Calculated properties

Task: estimate the LDA result for HfCoGe₂ [P4/nmm] (remark: doubtful: it includes the strain energy of another functional's geometry).
Answer: heat of formation -0.59 eV atom⁻¹

Task: estimate the vdW-DF-cx result for Ta₆PdPt [Pm-3].
Answer: mixing energy relative to Ta₃Pt and Ta₃Pd in the Pm-3n structure -2.867 meV atom⁻¹

Task: estimate the r²SCAN result for the (1 1 0) face of CaMgLa₂ [P4/mmm] (5.7 Å slab).
Answer: mean NN distance 3.433 angstrom, film thickness measured between the outermost atomic centers 3.999 angstrom and minimum interatomic distance 3.357 angstrom

Task: estimate the PBEsol result for KCuCl₂ [R-3m].
Answer: heat of formation -1.18 eV atom⁻¹

Q: What does HLE17 give for the (0 1 0) face of InAl₂Sb₃ [Cc] (20.0 Å slab)?
A: The calculated Eg is 1.28 eV.

Q: What does r2SCAN+D3(BJ) give for ordered HfTaTe₁.₅S₀.₅Se₂ [Cm]?
A: The density of states N(E) averaged over approximately EF ± 0.4 eV is 0.393 states/eV per atom and the mixing energy relative to HfTaS₂Se₂ and HfTaTe₂Se₂ in the P2/m structure is 4.300 meV atom⁻¹.

Q: What does r²SCAN give for a neutral Kr interstitial in SrMnTeO6 [P312] (27-atom cell)?
A: The net spin magnetic moment per cell is 9 μB and the max. atomic spin moment ms is 2.681 μB.

Q: What does r²SCAN give for ordered CuZn₀.₅Hg₁.₅BSe₄ [C2] (remark: doubtful: the gap is so narrow that the bands may be inverted)?
A: The electron effective mass is 0.05 mₑ.

Task: estimate the HISS+SOC result for the (1 0 0) face of Cu₂InSn [Pmmn] (4.1 Å slab) (remark: doubtful: it includes the strain energy of another functional's geometry).
Answer: γ_surf 0.89 J m⁻²

Task: estimate the PBEsol result for Zr₃RuO [Cmcm].
Answer: frequency of the lowest Γ-point optical mode (negative values denote imaginary frequencies) 82.56 cm⁻¹

Task: estimate the PBEsol result for the (0 0 1) face of FeCu₈ [I4/mmm] (3.5 Å slab) (remark: not the ground state).
Answer: magnetization M 0.34 μB per atom

Task: estimate the HSE06 result for InAl3As2Sb2 [Cmm2].
Answer: calculated largest energy gap near the Fermi level 1.174 eV and calculated E_LUMO − E_HOMO 1.174 eV

Task: estimate the LDA result for a V_Cu⁰ center in Pd₅CuSn₂ [Pbam] (32-atom simulation cell).
Answer: density of states N(E) averaged over approximately EF ± 0.4 eV 0.345 states/eV per atom

Task: estimate the HSEsol result for the (11-20) face of In₂AlNAs₂ [P3m1] (7.9 Å slab).
Answer: electron affinity 4.38 eV

Task: estimate the TM result for a P_N center (next to 3 Hf and 3 Sc) in Sc₅Hf₃N₈ [R-3m] (sublattice concentration 1/16).
Answer: density of states N(E) averaged over approximately EF ± 0.4 eV 0.198 states/eV per atom

Task: estimate the optB88-vdW result for an Oᵢ⁰ center in Ac₂PH₂Br [P-3m1] (24-atom cell, μi = μi(pure element)) (remark: doubtful: it includes the strain energy of another functional's geometry).
Answer: defect formation enthalpy ΔHf -3.82 eV

Task: estimate the r2SCAN+rVV10 result for Ta2MoCrN4 [P-6m2].
Answer: heat of formation -0.79 eV atom⁻¹

Q: What does r²SCAN give for the (1 0 0) face of PbSn₂Te₃ [Immm] (9.0 Å slab)?
A: The γ_surf is 0.20 J m⁻².

Q: What does HSE06 give for the (10-10) face of Bi₂AsTe [R-3m] (6.5 Å slab) (remark: doubtful: it includes the strain energy of another functional's geometry)?
A: The γ_surf is 0.35 J m⁻².

Task: estimate the r2SCAN+SOC result for a V_I⁰ center (site 2 of 2) in Cs₂NbClI₅ [I4mm] (36-atom cell, μi = μi(pure element)) (remark: doubtful: it includes the strain energy of another functional's geometry).
Answer: defect formation enthalpy ΔHf 1.84 eV

Q: What does LDA give for Sc₂SiSe [Cmcm]?
A: The density of states N(E) averaged over approximately EF ± 0.2 eV is 0.488 states/eV per atom.

Task: estimate the PBEsol+DMFT result for Al substituting for Co in WRh2Co [Amm2] (1 in 8).
Answer: highest long-lived on-site d-electron moment in the paramagnetic (PM) phase 0.341 μB and maximum equal-time d-shell moment 1.513 μB

Task: estimate the RPA@r2SCAN result for MoWSi2Ge2 [Cmmm].
Answer: mixing energy relative to MoSiGe and WSiGe in the Cmmm structure 1.517 meV atom⁻¹

Q: What does r²SCAN give for a V_Cr⁰ center (site 1 of 4) in HfTa₂Cr₈Al [P3m1] (36-atom cell, μi = μi(pure element))?
A: The defect formation enthalpy ΔHf is 3.06 eV.

Q: What does PBEsol give for MnTe [I-4m2]?
A: The max. atomic spin moment ms is 4.117 μB.
Experimentally, MnTe (NiAs type, P63/mmc) has an ordered moment of 5 μB (for Mn).

Task: estimate the r²SCAN result for the (1 0 0) face of Ti₃Ru₄Al [I4/mmm] (10.7 Å slab).
Answer: γ_surf 2.76 J m⁻²

Q: What does GW (G0W0@PBEsol) give for a V_Se⁰ center in GeSeTe [C2] (36-atom simulation cell)?
A: The calculated largest energy gap near the Fermi level is 1.028 eV and the calculated E_LUMO − E_HOMO is 1.028 eV.

Q: What does HSE06 give for the (10-10) face of UBi₂O₆ [P-3m1] (10.0 Å slab)?
A: The electron affinity is 3.76 eV.

Task: estimate the HISS result for the (11-20) face of ordered NbW₀.₅Mo₀.₅C₂ [P3m1] (5.9 Å slab).
Answer: work function Φ 4.09 eV

Task: estimate the SevenNet-l3i5 (machine-learned potential) result for a Cl_Zr⁰ center in a sheet of ZrCl (in the zirconium-rich limit, using a cell of 36 atoms).
Answer: defect formation enthalpy ΔHf 1.71 eV

Task: estimate the OFR2 result for WReTe₄ [P-1].
Answer: calculated Eg 0.00 eV

Q: What does PBEsol give for an Al_Ga center in GeGa₂O₄ [Ama2] (sublattice concentration 1/12)?
A: The substitution energy E_sub is -2.75 eV.